Calculations on Hg2MgS2Se in P3m1, #156 with SevenNet-l3i5 (machine-learned potential) yield a volume of 27.0 Å³/atom.
With MS2, we obtain for InAlO3 in Pm-3m a formation energy from the elements of -2.06 eV per atom.